Calculated properties

We ran r2SCAN on r2SCAN+rVV10 geometries on a surface Zn atom (bonded to 2 F and O, and to Cl of the adsorbate; 1.4 Å below the adsorbate-free surface's top heavy atom) beside reacted HfCl4 (split into Cl3Hf (on F, O and Zn) and Cl (on Zn)) on fluorinated wurtzite ZnO(10-10), with 11.9 F per nm² (coverage 0.75 per nm²) (remark: the surface is metastable, as it has a lower form; other products may be lower) and found that its Bader effective charge of zinc in the ground state is 1.38 e and its Zn Bader charge (core-hole state, incl. hole charge) is 1.97 e.
When a surface Zn atom (bonded to 3 O, and to O of the adsorbate; 1.6 Å below the adsorbate-free surface's top heavy atom) beside intact adsorbed acetic acid on bare amorphous InGaZnO4 (coverage 0.86 per nm²) is calculated with r2SCAN on r2SCAN+rVV10 geometries (remark: one small patch, and a learned potential made the glass; at best metastable, as a reacted form is lower), the Bader effective charge of zinc in the ground state is 1.32 e and the Zn Bader charge (core-hole state, incl. hole charge) is 1.92 e.